Computed values

amorphous InGaZnO4 of low density (4.75 g/cm³), O atom (bonded to 2 In and 1 Ga; 3.35 Å from the defect) at interstitial H (charge +1; as a hydroxyl; nearest metals In at 2.7 Å, In at 2.8 Å, Zn at 2.9 Å, In at 3.2 Å and In at 3.6 Å) by r2SCAN meta-GGA (remark: such values missed their lab check; a learned potential made the glass; includes a lasting rearrangement of the glass; the sign means little, as η is near 1) => NQCC C_Q for ¹⁷O 3.76 MHz, asymmetry parameter η of the electric field gradient tensor 0.97